Calculated properties

clean surface of InGaZnO$_4$ in the amorphous phase, surface Zn atom (bonded to 3 O, and to Cl of the adsorbate; 1.7 Å below the adsorbate-free surface's top heavy atom) beside reacted BCl3 (split into BCl2 (on O and Zn) and Cl (on Ga)), adsorption density 0.86 nm⁻² | r²SCAN ΔSCF on r²SCAN+rVV10 geometries (remark: its lab check passed, but had no case like this; one small patch, and a learned potential made the glass; its calibration, in a metal, may not carry over; other products may be lower) | Zn 2p3/2 core-level binding energy (CLBE, from the surface's pre-adsorption vacuum level, aligned to one measured peak) 1027.68 eV